First-principles data

1. free-standing TiO2 in the rutile structure (P42/mnm, (110) slab, thickness = 4 cation layers), 2×1 cell, with 1 × (O replaced by 2 Cl) on each face per 38 Å² cell: r²SCAN+rVV10 (remark: not checked against measurements) (d_1,2 − d_bulk)/d_bulk for cation planes numbered from the surface (mean over both sides of the slab) 1.7 %, (d_2,3 − d_bulk)/d_bulk for cation planes numbered from the surface (mean over both sides of the slab) 1.2 %